{"compound": "PdAl4Si", "space_group": "I41/amd", "system": "(110) surface, 8.4 Å film", "method": "r2SCAN+SOC", "vacuum work function [eV]": 4.49}
{"compound": "YFePdSi2", "space_group": "I-4m2", "system": "(100) surface, 5.9 Å film", "method": "PBEsol+SOC", "remark": "doubtful", "vacuum work function [eV]": 4.20}
{"compound": "UCoP2", "space_group": "P4/nmm, no. 129", "system": "(100) surface, 5.5 Å film", "method": "PBEsol", "vacuum work function [eV]": 3.75}
{"compound": "VMo3Ga2C2", "space_group": "P3m1, no. 156", "system": "(11-20) surface, 7.5 Å film", "method": "r2SCAN", "vacuum work function [eV]": 4.00}
{"compound": "Ta8Pd", "space_group": "I4/mmm, no. 139", "system": "(100) surface, 14.4 Å film", "method": "HSE06", "vacuum work function [eV]": 3.84}
{"compound": "TaMo10", "space_group": "C2/m", "system": "(110) surface, 12.4 Å film", "method": "r2SCAN", "vacuum work function [eV]": 3.98}
{"compound": "Ta3Cr", "system": "(110) thin film, about 9 Å thick, with W for the outermost Cr", "method": "PBEsol", "vacuum work function [eV]": 4.85}
{"compound": "NiAgCu4", "space_group": "P-3m1", "system": "(10-10) surface, 9.0 Å film", "method": "HSE06", "remark": "doubtful", "vacuum work function [eV]": 4.30}
{"compound": "Sc2Ni2In", "system": "(100) thin film, about 7 Å thick (on the ordered crystal's own axes), with Pd for the outermost Ni", "method": "r2SCAN", "vacuum work function [eV]": 3.46}
{"compound": "ScPtIn2", "space_group": "Cmcm, no. 63", "system": "(001) surface, 15.1 Å film", "method": "r2SCAN+SOC", "vacuum work function [eV]": 4.06}
{"compound": "MgNi5", "system": "(010) thin film, about 11 Å thick, with Au for the outermost Ni", "method": "r2SCAN", "remark": "doubtful", "vacuum work function [eV]": 5.19}
{"compound": "Pd8Sn", "space_group": "I4/mmm", "system": "(110) surface, 11.7 Å film", "method": "PBEsol", "vacuum work function [eV]": 5.07}
{"compound": "GaSb", "space_group": "R-3m, no. 166", "system": "(10-11) surface, 11.1 Å film", "observed": "GaSb (zincblende, F-43m): work function = 4.76 eV", "method": "PBEsol+D3(BJ)", "vacuum work function [eV]": 4.52}
{"compound": "Sc2Ni2Si", "space_group": "Immm, no. 71", "system": "(100) surface, 5.8 Å film", "method": "r2SCAN", "vacuum work function [eV]": 3.98}
{"compound": "Nb4Au", "space_group": "C2/m, no. 12", "system": "(001) surface, 10.8 Å film", "method": "PBEsol", "vacuum work function [eV]": 3.80}
{"compound": "GdOs2Si2", "space_group": "I4/mmm, no. 139", "system": "(100) surface, 6.2 Å film", "method": "PBEsol", "vacuum work function [eV]": 4.39}
{"compound": "SrPdAl3", "system": "(100) thin film, about 13 Å thick, with Ga for the outermost Al", "method": "mBEEF", "vacuum work function [eV]": 3.88}
{"compound": "Co2Ni7", "system": "(11-20) thin film, about 8 Å thick ({211} on the underlying cubic axes)", "method": "PBEsol", "vacuum work function [eV]": 4.90}
{"compound": "TaPt", "space_group": "Pmma, no. 51", "system": "(001) surface, 5.0 Å film", "method": "MVS", "vacuum work function [eV]": 4.19}
{"compound": "Nb5Mo4Cu", "space_group": "P4/mmm", "system": "(101) surface, 9.4 Å film", "method": "LDA", "vacuum work function [eV]": 3.38}
{"compound": "AlB2-type ZrB2", "space_group": "P6/mmm, no. 191", "system": "(10-11) surface, 12.9 Å film", "observed": "ZrB2 (P6/mmm): work function = 3.74 eV (298 K)", "method": "r2SCAN+SOC", "vacuum work function [eV]": 4.10}
{"compound": "Ti2TaRu3", "space_group": "Cmmm, no. 65", "system": "(010) surface, 13.0 Å film", "method": "vdW-DF3-opt1", "vacuum work function [eV]": 4.71}
{"compound": "Zr8Bi", "space_group": "I4/mmm, no. 139", "system": "(001) surface, 8.4 Å film", "method": "HSE06", "vacuum work function [eV]": 3.51}
{"compound": "In2PbF4", "system": "Va_{Pb} (q = 0) center in a sheet, 28-atom cell", "method": "LDA", "remark": "doubtful", "vacuum work function [eV]": 5.20}